formula & space group & theory & remark & formation energy referenced to the P4/nmm phases of SrFCl and BaFCl [meV per atom] \\
\hline
BaSrF2Cl2 & Imma & DFT-PBEsol & doubtful: it includes the strain energy of another functional's geometry & 11.63 \\